Simulation summary

With transition-state theory on r²SCAN+rVV10, we obtain for the reaction O-H* + AlMe2(OiPr) → O-AlMe2* + iPrOH (AlMe2(OiPr) = isopropoxodimethylaluminium) on Cu2O(100) with 5.6 bridging OH per nm² (a model of copper's native oxide) (1.43 nm² cell, gas at 10 Pa) (remark: not checked against measurements) a kB T² d ln k_des/dT for the gaseous product at 250 °C of 1.14 eV, a log10 of the prefactor of desorption of the gaseous product in s⁻¹ at 250 °C of 17.4 and a decadic logarithm of the rate constant for release of the gaseous product from the surface in s⁻¹ at 250 °C of 6.4.
With PBE0-D3(BJ), we obtain for gaseous Ge(SMe)4 a coordination bond length Ge-S, central atom to ligand of 2.210 angstrom, an intrinsic atomic orbital partial charge on the central germanium of 0.63 e and a Bader charge of the central Ge atom of 1.46 e.
With HSE06 on r²SCAN geometries, we obtain for a Zn atom (bonded to 4 O at 1.89 to 2.09 Å) in low-density amorphous InGaZnO4 (4.75 g/cm³) (defect-free, quenched sample 1) (remark: such values missed their lab check; a learned potential made the glass) a ⁶⁷Zn C_Q of 26.4 MHz.
With DFT-r2SCAN, we obtain for Ir on Ru's site at the coherent twin boundary on (10-12) in Ru [P63/mmc] a Q_Bader of Ir on the tighter site of the fault plane of -0.43 e, a shortest Ir–neighbor bond length on the tighter site in the fault plane of 2.549 angstrom, a QTAIM charge of Ir at a site remote from the fault of -0.43 e, a dNN(Ir) far from the fault of 2.649 angstrom and a ΔV_rel at a site remote from the fault plane of 0.6 Å³.
With PBEsol + Boltzmann transport with a constant mean free path, we obtain for TlCu2Te2 [I4/mmm, No. 139] (r2SCAN structure) (remark: the same calculation in r2SCAN missed its lab check; the mean Hall coefficient's sign depends on the scattering that is assumed; so anisotropic that a polycrystal's value can lie far from the mean) an ordinary RH at 295 K (H ∥ a, low-field limit, negative if electron-like) of -0.083 ×10⁻¹⁰ m³/C, a 295 K low-field ordinary Hall coefficient (B along c, electrons negative, holes positive) of 5.06 ×10⁻¹⁰ m³/C and a direction-averaged initial slope dρ_H/dB of the ordinary Hall resistivity at 295 K (negative if electron-like) of 1.63 ×10⁻¹⁰ m³/C.
With r²SCAN+rVV10//rev-vdW-DF2, we obtain for Ni(tmeda)Cl2 adsorbed on Ni/Si-terminated NiSi(111) precovered with 2.6 Si per nm² (1.54 nm² cell, tmeda: tetramethylethylenediamine) (remark: the same calculation in rev-vdW-DF2 missed its lab check on clean surfaces; an adsorbed state may be short-lived; may be bound too weakly, as this method favours another spin) an adsorbate binding energy (negative = attractive) of -1.54 eV.
With DFT-HSE06, we obtain for a substitutional S impurity at the O site (S_O) in monoclinic zirconium(IV) oxide (on the O site with 3 Zr neighbours at a mean 2.09 Å, net spin 0 μB at charge +6 and 1 μB at charge +5, in a metastable form at charge +6) (remark: it has rearranged away from the named sites; one charge is never the lowest (negative U); an unsure charge correction; one vibration describes it poorly; the host also self-traps holes; such barriers missed their lab check, and real ones can be far lower) a classical hole trapping barrier from configuration-coordinate potential energy curves, defect charge +5 before capture of 0.49 eV and a ΔEb for h⁺ capture (Marcus), initial charge state +5 of 0.02 eV.
Calculations on Mo vacancy (V_Mo) in an unsupported 2H-MoS2 monolayer with r²SCAN+rVV10 + spin-orbit coupling (remark: such values missed their lab check) yield an ε(+/0) − Ev of -0.08 eV, a donor ionization energy (+/0) of 1.81 eV, an ε(+1/0) − E_vac of -6.21 eV, an acceptor ionization energy (0/-) of 0.95 eV, an Ec − ε(0/-) of 0.78 eV and an ε(0/-1) − E_vac of -5.17 eV.
Calculations on H2O_ads on molybdenum (111) with rev-vdW-DF2 (remark: this method missed its lab check on binding energies) yield a ΔG_ads (harmonic approximation, 200 °C, 10 Pa) of 0.29 eV, a ΔG_ads (harmonic approximation, 300 °C, 10 Pa) of 0.50 eV and a ΔG_ads (harmonic approximation, 400 °C, 10 Pa) of 0.71 eV.
With DD-r²SCAN, we obtain for a Ga interstitial (Ga_i) in gallium mononitride (net spin 1 μB at charge +2 and 0 μB at charge +1) an ε(2+/+) − Ev of 2.29 eV and an Ec − ε(2+/+) of 1.40 eV.
With HSE06+rVV10 on r²SCAN+rVV10 geometries, we obtain for single Ti atom on free-standing monolayer 1H-MoTe2 with a single Mo vacancy (remark: not checked against measurements; the top is a crossing of two electronic states; a trap on the path costs more to leave; leaving the opening costs more) an activation energy for penetration of the sheet from the site where it lands of 0.07 eV.
With HSE06 on r²SCAN geometries, we obtain for 1/2[1-10](111) slip in indium monoantimonide [F-43m, No. 216] (in the shuffle set, under 3% compressive strain along the plane's normal, counting the work against that constant stress) (remark: not checked against measurements; the cell has little or no gap) a γus (normal and lateral relaxation) of 673 mJ/m².
Calculations on the gas-phase DEA reaction MoOFCl + e⁻ → MoFCl⁻ + O with PBE0-D3(BJ)//ωB97X-D3(BJ) (remark: not checked against measurements) yield a thermochemical onset at 0 K of 4.60 eV.
Calculations on V_Ti migration in titanium disilicide [Fddd, No. 70] (self-diffusion, axes a < b < c) with PBEsol on r²SCAN geometries (remark: not checked against measurements; an upper bound; activation energies built on it missed their lab check) yield an activation energy for migration in the [011] direction of 3.85 eV and an upper limit on the migration energy for diffusion in all three dimensions of 4.82 eV.
Calculations on the initial uptake of MoF6 with no inhibitor on bare Mo(110) versus AlN(0001), with NH2 on three in four of the top Al atoms and NH3 on the rest (precursor at 10 Pa) with transition-state theory on optB88-vdW//r²SCAN+rVV10 (no better than guessing on published processes) (remark: r2SCAN+rVV10 missed its lab check on sticking probabilities; first steps on ideal surfaces, not a film's selectivity; this approach missed its lab check on selectivity; uptake on AlN may be too low; uptake on Mo(110) may be too high) yield a log10(R_Mo(110)/R_AlN) for uptake at 250 °C of 5.9, a log10(R_Mo(110)/R_AlN) for uptake at 400 °C of 5.6 and a log10(R_Mo(110)/R_AlN) for uptake at 550 °C of 5.4.
With HSE06+rVV10 on r²SCAN+rVV10 geometries, we obtain for Fe/1H-MoTe2 free-standing monolayer with one Te2 double vacancy, both Te atoms of a column removed (one Fe atom) (remark: the same calculation in r2SCAN+rVV10 missed its lab check) a depth of the deepest binding site below the free-atom energy (positive if bound) of 3.27 eV, a penetration transition-state energy vs. free atom of -2.41 eV, an energy of the most strongly bound site measured from the adatom state on the pristine sheet of -2.15 eV and an energy difference between the penetration transition state and an adatom on the pristine sheet, positive if the transition state is higher of -1.28 eV.